Simulation summary

| Compound | Case | Theory | Remark | Result |
|---|---|---|---|---|
| bond scission of adsorbed CHNC(CH3)NC that gives CNC(CH3)NC* and H* on rhodium (111) | - | optB88-vdW//rev-vdW-DF2 | the same calculation in rev-vdW-DF2 missed its lab check; no saddle, as the path falls straight to the products | energy of the proposed path's top above the adsorbed reactant 0.74 eV |
| (V, N) co-doped rutile TiO2 with 2 V replacing Ti and 2 N replacing O in 8 formula units | most stable of the configurations tested, unstressed P1 structure, axes as in ideal rutile with a ≤ b | LDA | the same calculation in r2SCAN+rVV10 missed its lab check; the cell is polar, so this may be a frozen ferroelectric's response; undoped rutile TiO2 comes out much too soft | soft-mode frequency along a 202 cm-1; soft-mode frequency along b 82 cm-1; soft-mode frequency along c 82 cm-1; soft-mode share of the ionic permittivity along a 0.43; soft-mode share of the ionic permittivity along b 0.11; soft-mode share of the ionic permittivity along c 0.12 |